Computed values

Q: What does HISS give for the GeTi2 (101) surface in I4/mcm (3.9 Å thick film)?
A: The E_vac − EF is 3.9 eV.

Task: estimate the r2SCAN+SOC result for the (100) surface of Ta6WMo in I4/mmm (4.6 Å film).
Answer: E_vac − EF 4.7 eV

Q: What does DFT (PBEsol) give for the GaIrRhZn (110) surface in F-43m (6.3 Å thick film)?
A: The E_vac − EF is 4.9 eV.

Q: What does r2SCAN+SOC give for the Au2BiSn (001) surface in Pmmn (7.8 Å thick film)?
A: The E_vac − EF is 4.3 eV.

Q: What does r2SCAN+rVV10 give for the (100) surface of HfRuNiSi2 in I-4m2 (5.7 Å film)?
A: The E_vac − EF is 4.6 eV.

Task: estimate the r2SCAN meta-GGA result for the (100) surface of TiCo in Pnma (13.0 Å film).
Answer: E_vac − EF 3.4 eV

Q: What does HISS give for the AlCu2IrSc4 (10-10) surface in R-3m (4.0 Å thick film)?
A: The E_vac − EF is 3.2 eV.

Q: What does GAM give for the AlFe2 (001) surface in I4_1/amd (11.2 Å thick film)?
A: The E_vac − EF is 4.4 eV.

Task: estimate the DFT-LDA result for a (101) film of FeAu4 (about 8 Å thick ({551} on the underlying cubic axes), with Ag for the outermost Au).
Answer: E_vac − EF 4.9 eV

Q: What does DFT (PBEsol) give for the BaCa2Ga2Zn2 (11-20) surface in R-3m (9.1 Å thick film)?
A: The E_vac − EF is 3.2 eV.

Task: estimate the r2SCAN+SOC result for the BaCaSb (101) surface in P4/nmm (12.9 Å thick film).
Answer: E_vac − EF 3.2 eV

Task: estimate the r2SCAN+SOC result for the Au3In3Sn (10-11) surface in R-3 (13.1 Å thick film).
Answer: E_vac − EF 4.3 eV

Task: estimate the r2SCAN+SOC result for P at the Sb position (P_Sb) in a sheet of GeSbTe3 (1 in every 8 substituted).
Answer: E_vac − EF 4.9 eV

Task: estimate the r2SCAN meta-GGA result for the FeIr2Pd (11-20) surface in R3m (4.0 Å thick film) (remark: doubtful).
Answer: E_vac − EF 4.5 eV

Task: estimate the DFT-LDA result for the (11-20) surface of Zr2GaN in R3m (6.4 Å film).
Answer: E_vac − EF 3.3 eV

Q: What does r2SCAN meta-GGA give for the AgCoZr4 (110) surface in P4/mmm (9.0 Å thick film) (remark: doubtful)?
A: The E_vac − EF is 3.8 eV.

Task: estimate the DFT (PBEsol) result for the (100) surface of Pd8SbSe2 in C2/m (7.0 Å film).
Answer: E_vac − EF 4.7 eV

Task: estimate the HSE06 hybrid DFT result for the AgAl4Cu2 (100) surface in I4mm (4.1 Å thick film) (remark: doubtful: the cell's symmetry or starting geometry may have kept it from a lower structure).
Answer: E_vac − EF 4.2 eV

Task: estimate the EV93 result for the (100) surface of PdCuIn4 in I422 (6.6 Å film).
Answer: E_vac − EF 3.6 eV

Q: What does MGGAC give for the Fe2NbTi3 (110) surface in P4/mmm (6.2 Å thick film)?
A: The E_vac − EF is 4.4 eV.

Task: estimate the r2SCAN meta-GGA result for the (001) surface of AgS2 in Pa-3 (12.2 Å film).
Answer: E_vac − EF 5.3 eV

Task: estimate the DFT (PBEsol) result for the IrNi4Zn5 (110) surface in P4/mmm (4.1 Å thick film).
Answer: E_vac − EF 4.6 eV

Task: estimate the HSE06 hybrid DFT result for the (001) surface of KGa in Pnma (12.7 Å film).
Answer: E_vac − EF 2.4 eV

Q: What does DFT-LDA give for the GaPtTi (11-20) surface in P6_3/mmc (4.4 Å thick film)?
A: The E_vac − EF is 5.0 eV.